First-principles data

* the reaction MeCpH* → (MeCp)* + H* on Al/Sc-terminated Al3Sc(111), MeCpH: 1-methylcyclopentadiene: harmonic transition-state theory on rev-vdW-DF2 (remark: this method missed its lab check on barriers) log10 of the forward rate constant in s⁻¹ (200 °C) 11.3, log10 of the forward rate constant in s⁻¹ (300 °C) 11.6, log10 of the forward rate constant in s⁻¹ (400 °C) 11.8, log10 of the backward rate constant in s⁻¹ (300 °C, per site at unit coverages) 3.4, log10 of the reaction probability per collision from the gas (300 °C) 0.0
* CF2C(O)O(a) → CFC(O)O(a) + F(a) on the Rh(211) facet: harmonic transition-state theory on rev-vdW-DF2 (remark: this method missed its lab check on barriers) log10 of the forward rate constant in s⁻¹ (200 °C) 5.7, log10 of the forward rate constant in s⁻¹ (300 °C) 7.0, log10 of the forward rate constant in s⁻¹ (400 °C) 7.9, log10 of the backward rate constant in s⁻¹ (300 °C, per site at unit coverages) 0.9
* Al(N(CH3)2)2F* → Al(N(CH3)2)2* + F* on the Al-terminated γ-TiAl(110) surface: harmonic transition-state theory on optB88-vdW//rev-vdW-DF2 (remark: the same calculation in rev-vdW-DF2 missed its lab check on barriers) log10 of the forward rate constant in s⁻¹ (200 °C) 6.4, log10 of the forward rate constant in s⁻¹ (300 °C) 7.6, log10 of the forward rate constant in s⁻¹ (400 °C) 8.5, log10 of the backward rate constant in s⁻¹ (300 °C, per site at unit coverages) 11.3, log10 of the reaction probability per collision from the gas (300 °C) 0.0
* C2H6(a) → C2H5(a) + H(a) on the Ir(111) facet: harmonic transition-state theory on r2SCAN+rVV10//rev-vdW-DF2 (remark: the same calculation in rev-vdW-DF2 missed its lab check on barriers) log10 of the forward rate constant in s⁻¹ (200 °C) 7.9, log10 of the forward rate constant in s⁻¹ (300 °C) 8.6, log10 of the forward rate constant in s⁻¹ (400 °C) 9.0, log10 of the backward rate constant in s⁻¹ (300 °C, per site at unit coverages) 6.8, log10 of the reaction probability per collision from the gas (300 °C) -2.5
* reaction Ni(tmeda)Cl* + AlH(CH3)2Cl* → Ni(tmeda)(CH3)Cl* + AlH(CH3)Cl* on Al/Ni-terminated NiAl(110), tmeda: tetramethylethylenediamine: harmonic transition-state theory on rev-vdW-DF2 (remark: this method missed its lab check on barriers; only an estimate, as no saddle converged; further bonds break past the saddle) log10 of the forward rate constant in s⁻¹ (200 °C, per site at unit coverages) -0.6, log10 of the forward rate constant in s⁻¹ (300 °C, per site at unit coverages) 1.8, log10 of the forward rate constant in s⁻¹ (400 °C, per site at unit coverages) 3.4
* NbBr(ads) + H(ads) → Nb(ads) + HBr(ads) on Si-terminated NbSi2(10-12): harmonic transition-state theory on r2SCAN+rVV10//rev-vdW-DF2 (remark: the same calculation in rev-vdW-DF2 missed its lab check on barriers; only an estimate, as no saddle converged) log10 of the forward rate constant in s⁻¹ (200 °C, per site at unit coverages) -14.9, log10 of the forward rate constant in s⁻¹ (300 °C, per site at unit coverages) -9.9, log10 of the forward rate constant in s⁻¹ (400 °C, per site at unit coverages) -6.4
* the reaction MoO2(NH3)* → MoO(NH3)* + O* on Mo/N-terminated β-Mo2N(001): harmonic transition-state theory on r2SCAN+rVV10//rev-vdW-DF2 (remark: the same calculation in rev-vdW-DF2 missed its lab check on barriers) log10 of the forward rate constant in s⁻¹ (200 °C) -4.1, log10 of the forward rate constant in s⁻¹ (300 °C) -1.2, log10 of the forward rate constant in s⁻¹ (400 °C) 0.8, log10 of the backward rate constant in s⁻¹ (300 °C, per site at unit coverages) 10.6
* reaction CoCp(CO)2* → CoCp(CO)* + CO* on Co(0001): harmonic transition-state theory on r2SCAN+rVV10//rev-vdW-DF2 (remark: the same calculation in rev-vdW-DF2 missed its lab check on barriers; its magnetic state may differ from rev-vdW-DF2's) log10 of the forward rate constant in s⁻¹ (200 °C) 10.9, log10 of the forward rate constant in s⁻¹ (300 °C) 11.2, log10 of the forward rate constant in s⁻¹ (400 °C) 11.5, log10 of the backward rate constant in s⁻¹ (300 °C, per site at unit coverages) 8.6, log10 of the reaction probability per collision from the gas (300 °C) 0.0